Crystal & Space group & Functional & Result & experimental value \\
\hline
Mg2MnRuAs2 & Ibam & r2SCAN meta-GGA & largest spin moment within a sphere 3.52 μB & - \\
ZrMn4B2 & Cmmm & r2SCAN meta-GGA & largest spin moment within a sphere 2.95 μB & - \\
CaIrF6 & C2/m & r2SCAN meta-GGA & largest spin moment within a sphere 0.51 μB & - \\
Gd2H2I3Cl & P3m1 & r²SCAN+rVV10 & largest spin moment within a sphere 6.88 μB & - \\
Fr2PaI6 & Fm-3m & r²SCAN+rVV10 & largest spin moment within a sphere 1.03 μB & - \\
TlCr4VS8 & Cm & r2SCAN meta-GGA & largest spin moment within a sphere 2.74 μB & - \\
HfVF6 & Fm-3m & r²SCAN+U & largest spin moment within a sphere 2.27 μB & - \\
CrRuGa & I4mm & r2SCAN meta-GGA & largest spin moment within a sphere 2.69 μB & - \\
Mn2Pd5Pt2 & P-1 & r2SCAN meta-GGA & largest spin moment within a sphere 4.08 μB & - \\
LiNiCl4 & P-1 & r²SCAN+U+rVV10 & largest spin moment within a sphere 1.19 μB & - \\
Sr2Ca4La & P3m1 & r2SCAN meta-GGA & largest spin moment within a sphere 0.27 μB & - \\
CaTi2Bi2O & P4/mmm & r2SCAN meta-GGA & largest spin moment within a sphere 0.51 μB & - \\
ScCoPtGa & F-43m & r2SCAN meta-GGA & largest spin moment within a sphere 1.59 μB & - \\
MgFeAlO4 & P4_122 & r²SCAN+U & largest spin moment within a sphere 3.84 μB; mean spin splitting in the top 1 eV of filled states 0.014 eV; mean spin splitting in the bottom 1 eV of empty states 0.003 eV; best other order less best altermagnet -0.1 meV per magnetic atom & - \\
Co6NiP4 & P-6m2 & r2SCAN meta-GGA & largest spin moment within a sphere 0.58 μB & - \\
Sc3Cu4 & I4/mmm & r2SCAN meta-GGA & largest spin moment within a sphere 0.30 μB & - \\
MnPd3 & I4/mmm & r2SCAN meta-GGA & largest spin moment within a sphere 4.22 μB & MnPd3 (tetragonal, I4/mmm): ordered moment 4.1 μB (for Mn, 77 K) \\
LaCr(AsO4)2 & P-3m1 & r²SCAN+U & largest spin moment within a sphere 2.42 μB & - \\
Nb3IBr7 & P3m1 & r²SCAN+rVV10 & largest spin moment within a sphere 0.18 μB & - \\
PbEuTeO6 & P312 & r2SCAN meta-GGA & largest spin moment within a sphere 6.45 μB & - \\
C4H6NiO6 & P2_1/c & r²SCAN+U+rVV10 & largest spin moment within a sphere 1.71 μB; mean spin splitting in the top 1 eV of filled states 0.019 eV; mean spin splitting in the bottom 1 eV of empty states 0.009 eV; best other order less best altermagnet 0.0 meV per magnetic atom & - \\
BaFe2C2 & I4/mmm & r2SCAN meta-GGA & largest spin moment within a sphere 1.52 μB & - \\
BaMn4Sb12 & Im-3 & r²SCAN+rVV10 & largest spin moment within a sphere 3.59 μB; best other order less best altermagnet -40 meV per magnetic atom & - \\
K3Na3CoBr8 & R-3m & r²SCAN+U+rVV10 & largest spin moment within a sphere 2.71 μB & - \\
MoCrB3 & Cmcm & r2SCAN meta-GGA & largest spin moment within a sphere 1.47 μB & - \\
NbFeRuZn & I-4m2 & r2SCAN meta-GGA & largest spin moment within a sphere 2.70 μB & - \\
PdScF6 & P-1 & r2SCAN meta-GGA & largest spin moment within a sphere 0.63 μB & - \\
MnRh3Zn2 & Cmmm & r2SCAN meta-GGA & largest spin moment within a sphere 3.69 μB & - \\
PdPuCl6 & C2/m & r²SCAN+rVV10 & largest spin moment within a sphere 3.96 μB & - \\
La6Sn2C & Fm-3m & r2SCAN meta-GGA & largest spin moment within a sphere 0.09 μB & - \\
Hf2Co2Zn3 & C2/m & r2SCAN meta-GGA & largest spin moment within a sphere 1.02 μB & - \\
full-Heusler Co2ZrGa & - & r2SCAN meta-GGA & largest spin moment within a sphere 1.29 μB & - \\